First-principles data

| formula | space group | case | method | remark | result |
|---|---|---|---|---|---|
| H-terminated Si(110) except at the reaction site | - | reaction SiCl4(g) → SiCl3* + Cl* (dissociative adsorption) at two top atoms that surface each other across a trough (bare Si and bare Si), surface supercell of 1.25 nm² | rev-vdW-DF2//r2SCAN+rVV10 | not checked against measurements | reactant adsorption energy (negative if bound) -0.32 eV; reaction energy from separated reactants to product -2.28 eV |
| hydroxylated m-ZrO2(-111) with 4.5 × 10¹⁴ bridging OH/cm² | - | reaction O-H* + RuO4 → O-RuO3(OH)*, supercell area of 1.33 nm² | HSE06-D3(BJ)//r2SCAN+rVV10 | r2SCAN+rVV10 missed its lab check on barriers; includes a rearrangement of the surface | activation barrier relative to the adsorbed state 1.10 eV |
| near-interface Si dangling bond with three Si neighbours in HfO2/SiO2/Si(001) | - | 0.4 Å into the Si from interface 1, the upper (001) face of Si against SiO2, total charge +1, reaction: Si-H → bare Si + H in a nearby bond | hybrid DFT (HSE06) | one path at one site in one model; the products have a lower arrangement; this method missed its lab check | reverse reaction barrier 0.64 eV |
| amorphous InGaZnO4 with 6.9 OH per nm² | - | reaction O-ZrCl3* + H2O → O-ZrCl2(OH)* + HCl (co-reactant's ligand exchange; following O-H* + ZrCl4 → O-ZrCl3* + HCl; the grafted Zr is bonded to one O and one OH of the surface), 1.16 nm² cell | RPBE//r2SCAN+rVV10 | not checked against measurements; one patch of a glass that a learned potential made; the reference surface relaxed to a lower form | reactant adsorption energy (negative if bound) -0.60 eV; reaction energy from separated reactants to separated products, best site found 0.09 eV |
| GaN (gallium nitride) | - | Vac_Ga-B_Ga associate, charge -2, spin 1/2, about C1 symmetry, nucleus: Ga with 4 N at 1.94 to 2.00 Å, 3.25 Å from the atom with the most spin | hybrid DFT (HSE06) | the isotropic part lacks core polarization | ⁶⁹Ga principal hyperfine coupling constant (smallest in magnitude) -7.12 MHz; middle principal value of A(⁶⁹Ga) by magnitude -8.62 MHz; ⁶⁹Ga principal hyperfine coupling constant (largest in magnitude) -9.35 MHz |
| bixbyite indium(III) oxide | Ia-3 | H_i-N_O associate, charge +1, spin 1/2, about C1 symmetry, nucleus: In with 5 O at 2.15 to 2.23 Å and 1 N at 2.19 Å, 2.19 Å from the atom with the most spin | DD-PBE0 on HSE06 geometries | this charge is never the stable one; the sign means little, as η is near 1 | indium-115 quadrupole coupling constant eQV_zz/h 122 MHz |
| MoI* + * → Mo* + I* on Si-terminated tetragonal MoSi2(112), with * a surface site | - | - | harmonic transition-state theory on rev-vdW-DF2 | this method missed its lab check on barriers | log10 of the forward rate coefficient in s⁻¹ at 200 °C 4.0; log10 of the forward rate coefficient in s⁻¹ at 300 °C 5.4; log10 of the forward rate coefficient in s⁻¹ at 400 °C 6.5; log10 of the reverse rate constant in s⁻¹ at 300 °C, per site at unit coverages 11.8 |
| gaseous ScCl3(SMe2) | - | name: trichloro(dimethyl sulfide)scandium | binary-encounter-Bethe (BEB) theory on Hartree-Fock orbitals with an ωB97M-V threshold | not checked against measurements; Hartree-Fock's electronic state may differ from DFT's | Maxwell-averaged electron ionisation rate coefficient ⟨σv⟩ at Te = 2 eV 3.3e-16 m³/s; Maxwell-averaged electron ionisation rate coefficient ⟨σv⟩ at Te = 3 eV 3.4e-15 m³/s; Maxwell-averaged electron ionisation rate coefficient ⟨σv⟩ at Te = 5 eV 2.6e-14 m³/s; Maxwell-averaged electron ionisation rate coefficient ⟨σv⟩ at Te = 10 eV 1.4e-13 m³/s |
| amorphous InGaZnO_x (In/Ga/Zn molar ratio 1/3/2) | - | Ga atom (neighbours O at 1.80, 1.82 and 1.83 Å; H at 1.74 Å; nearest metal Ga at 3.05 Å; 1.74 Å from the defect) at an O vacancy holding one H (charge 0; as H on metal; the missing O was bonded to 3 Ga; nearest metals Ga at 1.9 Å, Ga at 1.9 Å, Ga at 2.0 Å, Ga at 3.3 Å and Ga at 3.3 Å) | HSE06 on r2SCAN geometries | a learned potential made the glass; it may ionize in a larger cell; this form is never the stable one in HSE06 | Ns↑ − Ns↓ in the atom's PAW sphere 0.009 electrons; np↑ − np↓ within the atomic PAW sphere 0.013 electrons; d spin density integrated over the atom's PAW sphere 0.005 electrons |
| HfF4(100) | - | reaction Hf(CH3)3* + F* + CH4(g) → Hf(CH3)4* + HF(g) at a top Hf atom (originally bonded to 6 F), 1.52 nm² cell | r2SCAN+rVV10 | not checked against measurements | reaction energy of the ligand uptake step 3.05 eV |
| 4L MoS2 (AbA BaB AcA CaC) | - | stacking listed bottom to top, anions in uppercase | HSE06 on r2SCAN+rVV10 geometries | not checked against measurements | average electrostatic potential at the atoms of layer 2 relative to those of layer 1 (layers numbered from the bottom) 6.8 mV; average electrostatic potential at the atoms of layer 3 relative to those of layer 2 (layers numbered from the bottom) -51.1 mV; average electrostatic potential at the atoms of layer 4 relative to those of layer 3 (layers numbered from the bottom) -7.5 mV |
| gaseous iodine pentafluoride (IF5) | - | F atom (bonded to I; F-I 1.89 Å; one of 4 alike), molecule in vacuo | HSE06 ΔSCF on r2SCAN+rVV10 geometries | - | F 1s binding energy (referenced to the vacuum level, calibrated to one measured line) 692.80 eV; F 1s binding energy minus that of F bonded to H in gaseous HF -1.51 eV |